| Crystal | Symmetry | Theory | Result | observed |
|---|---|---|---|---|
| Na$_{14}$Cd$_3$Sb$_4$O$_{20}$ | P1 | HSE | computed minimum direct band gap 3.59 eV | - |
| Cd$_3$SiO$_5$ | P4/nmm | HSE | computed minimum direct band gap 2.52 eV | - |
| Ni$_{11}$Mn$_2$O$_{13}$ | P$\bar{1}$ | r2SCAN+U | computed minimum direct band gap 2.78 eV | - |
| Ba₂InZrO₅F | P4mm, tetragonal | HSE | computed minimum direct band gap 5.08 eV; D$_{calc}$ 6.39 g cm⁻³; energy above the convex hull of competing phases 61 meV/atom | - |
| Sr7SnN6 | Pbcn | HSE | computed minimum direct band gap 1.99 eV; computed band-gap energy (incl. SOC) 1.95 eV | - |
| TlAgHg$_2$S$_4$ | Pmn2$_1$ | HSE | computed minimum direct band gap 0.47 eV; computed band-gap energy (incl. SOC) 0.46 eV | - |
| LiAlSi$_2$As$_4$ | Pmn2$_1$ | HSE | computed minimum direct band gap 1.20 eV; computed band-gap energy (incl. SOC) 1.09 eV | - |
| CuHgBeInTe$_4$ | I$\bar{4}$ | HSE | computed minimum direct band gap 1.43 eV; computed band-gap energy (incl. SOC) 1.15 eV; D$_{calc}$ 6.39 g cm⁻³; energy above the convex hull of competing phases 12 meV/atom | - |
| Ac2MgGeO6 | R-3 | HSE | computed minimum direct band gap 5.93 eV; computed band-gap energy (incl. SOC) 5.79 eV; D$_{calc}$ 8.82 g cm⁻³; energy above the convex hull of competing phases -1 meV/atom | - |
| Y$_2$GeO$_5$ | C2/c | HSE | computed minimum direct band gap 5.80 eV; D$_{calc}$ 4.60 g cm⁻³; energy above the convex hull of competing phases -12 meV/atom | Y2GeO5 (phase not stated): density = 4.83 g/cm³ |
| Cs4Li3MgSbTe3 | P21/m | HSE06+D3 | computed minimum direct band gap 2.02 eV; computed band-gap energy (incl. SOC) 1.77 eV; D$_{calc}$ 4.60 g cm⁻³; energy above the convex hull of competing phases 11 meV/atom | - |
| palmierite-type Ba$_3$Nb$_2$O$_8$ | - | HSE | computed minimum direct band gap 6.28 eV | - |
| Na2Ba2(O2)3 | C2/m | HSE | computed minimum direct band gap 4.02 eV; computed band-gap energy (incl. SOC) 4.02 eV | - |
| KAlSb4 | Pnma | HSE | computed minimum direct band gap 0.76 eV; D$_{calc}$ 4.56 g cm⁻³ | - |
| SnSbTeSI | R-3m | r2SCAN+rVV10 | computed minimum direct band gap 0.54 eV | - |
| CuGa3Se5 | P1 | HSE | computed minimum direct band gap 1.87 eV; computed band-gap energy (incl. SOC) 1.80 eV | CuGa3Se5 (phase not stated): band gap = 1.8 eV |